Crystal & System & Functional & Remark & Result \\
\hline
gaseous BeH2⁺ & doublet, in loosely held pieces, cation of: beryllium dihydride & ωB97X-D3(BJ) & - & zero-point energy 0.337 eV \\
clean W(110) & reaction HfCp(NMe2)3 → C11H22HfN3* + H* (by C-H scission; HfCp(NMe2)3 = (cyclopentadienyl)tris(dimethylamido)hafnium) at a full inhibitor layer of trimethoxy(propyl)silane (bound by Si(nPr)(OMe)3 → SiC5H13O2* + CH2O* + ½ H2; 2.0 per nm²), 1.48 nm² cell, gas at 10 Pa & transition-state theory on r2SCAN+rVV10 & not checked against measurements; a product has no bond to the surface, and might desorb; the inhibitors move aside, over an unknown barrier; with estimated vibrations & log10 of the reverse rate constant in s⁻¹ (250 °C) 4.6 \\
amorphous SiO2 with 4.1 Si-CH3 per nm² & surface O atom (bonded to Si, and to Al of the adsorbate; 0.5 Å below the adsorbate-free surface's top heavy atom) beside reacted AlEt3 (split into C4H10Al (on O) and C2H5 (on Si)), coverage 0.69 per nm² & PBEsol ΔSCF on r2SCAN+rVV10 geometries & its lab check passed, but had no case like this; one small patch, and a learned potential made the glass; other products may be lower & core-level O 1s binding energy (from the vacuum level of the adsorbate-free surface, calibrated to one measured line) 536.35 eV; core-level O 1s binding-energy shift (relative to the substrate's own line) -0.96 eV \\
the gas-phase reaction Hf(CH3)2Cp2 + cyclo[NHSiH2NHSiH2] → Hf(cyclo[NSiH2NHSiH2])(CH3)Cp2 + CH4 & second reactant: a molecular model of a silazane ring of two Si; surface modeled: silicon nitride & ωB97X-D3(BJ) & a structure keeps a stray imaginary mode & H-N distance (reacting bond in the second reactant) 1.00 Å; H-N Mayer bond order (reacting bond in the second reactant) 0.96 \\
SiHI2 on the Si-terminated (10-12) surface of TaSi2 & - & RPBE//rev-vdW-DF2 & the same calculation in rev-vdW-DF2 missed its lab check; some starts fell apart, so it may be short-lived & formation energy (against HI(g), SiH4(g) and H2(g)) -1.48 eV \\
InGaZnO4 (amorphous, low density, 5.24 g/cm³) & O atom (neighbours Ga at 1.87 Å (which has 3 O), Ga at 2.01 Å (5 O), In at 2.02 Å (4 O); 3.29 Å from the defect) at an O vacancy (charge +1; the missing O was bonded to 1 Ga and 3 Zn; nearest metals Ga at 1.8 Å, Zn at 2.5 Å, Zn at 2.5 Å, Zn at 2.7 Å and Zn at 3.7 Å) & LAK on r2SCAN geometries & a learned potential made the glass; this form is never the stable one in HSE06 & net s spin on the atom (in its PAW sphere) 0.006 electrons; net p spin on the atom (in its PAW sphere) 0.050 electrons \\
H_i defect in amorphous In-Zn oxide, cation ratio In:Zn = 1:2 & 156-atom sample no. 3, Fermi level at the conduction band minimum, against ½H2 & r²SCAN & a learned potential made the glass; not checked against measurements; the trap may ionise in a larger cell; includes a lasting rearrangement of the glass & formation energy at the most stable site (charge -1, as a hydroxyl beside two trapped electrons) 0.26 eV \\
AlEt3 adsorbed on fluorinated monoclinic HfO2(-111), with 18.3 F per nm² & coverage 0.76 per nm², intact & r2SCAN+rVV10 & partly dissociated, with a bond stretched by over 18%; the surface is metastable, as it has a lower form; a bond of the surface opens & net Bader charge on the adsorbate 0.38 e; vacuum level shift on adsorption -0.70 eV \\